crystal, case, theory, remark, Al solution energy referenced to α-Al2O3 and m-HfO2 [eV per Al]
isolated slab with 6 metal-atom layers built from bulk P21/c HfO2 in the (-111) orientation, "2 H2O per side, doping 2 Al_Hf and 1 V_O per 44 Å² cell, dopants in the cation layer under the surface one", LDA on r2SCAN+rVV10 geometries, not checked against measurements, 1.127